DFT results

| crystal | symmetry | case | method | remark | result |
|---|---|---|---|---|---|
| monoclinic Mn2ZnGa9 | Cm, no. 8 | near configuration | r²SCAN | - | density of states within about 0.4 eV of the Fermi level 0.456 states/eV per atom; spin polarisation near the Fermi level -37.97 %; net spin moment of the cell 11.85 μB; largest spin moment on one atom 3.147 μB |
| Rh3Zn | I4/mmm | - | r²SCAN | - | density of states within about 0.4 eV of the Fermi level 0.811 states/eV per atom |
| cubic Sr4Sb3 | I-43d, no. 220 | - | r²SCAN | - | density of states within about 0.4 eV of the Fermi level 0.752 states/eV per atom |
| K2SnI6 | P21/c | - | r²SCAN | - | energy of formation -1.15 eV/atom |
| rhombohedral Mg4RhAu2Ag | R-3m, no. 166 | - | r2SCAN+SOC | - | density of states within about 0.4 eV of the Fermi level 0.319 states/eV per atom |
| monoclinic MgTl2SiTe2Se2 | C2, no. 5 | - | r²SCAN | - | hole mass (harmonic mean over directions) 0.511 m_e; shear modulus (Hill average) 12.00 GPa; Young's modulus (Hill average) 30.25 GPa; energy of mixing from MgTl2SiTe4 and MgTl2SiSe4 in the I-42m structure 6.456 meV/atom; Poisson's ratio (Hill average) 0.261; longitudinal speed of sound in a polycrystal 2.481 km/s |
| BaIrAs2 | - | film, in (001) orientation,, around 11 Å in thickness, indices relative to the ordered structure's axes, outermost Ir exchanged for Ni | r²SCAN | - | density of states within about 0.2 eV of the Fermi level 0.600 states/eV per atom |
| In4GaP5 | I-4 | - | GGA-PBEsol | - | bulk modulus 70 GPa |
| TiV2SnO | Cmcm | - | GGA-PBEsol | - | volume 13.8 Å³/atom |
| monoclinic IrRh5Al6 | C2/m, no. 12 | Ge_Al (next to 2 Ir and 6 Rh), 1-in-18 replacement | GGA-PBEsol | - | density of states within about 0.4 eV of the Fermi level 0.392 states/eV per atom |
| Ag2CdSiSeTe3 | Cm | - | HSE06 | doubtful | hole mass (harmonic mean over directions) 0.277 m_e |
| Y5BSe4 | I4/m | - | r²SCAN | - | density of states within about 0.4 eV of the Fermi level 0.320 states/eV per atom |